Within a mean-field microkinetic model on RPBE//rev-vdW-DF2 (worse than guessing on published processes), thermal ALD of Ir on Ir(100) using CpIr(C2H4)2 and HCOOH (doses: 10 Pa for 2 s then 100 Pa for 10 s, with 5 s purges) (remark: this model missed its lab check; the model has no sink for the precursor's carbon, so any that stays limits growth; no growth of Ir; that may be false, as this functional puts deposition too far uphill) is found to have a net per-cycle Ir growth at 100 °C of 0.00 atoms/nm², a net per-cycle Ir growth at 200 °C of 0.00 atoms/nm², a net per-cycle Ir growth at 300 °C of 0.00 atoms/nm² and a net per-cycle Ir growth at 400 °C of 0.0099 atoms/nm².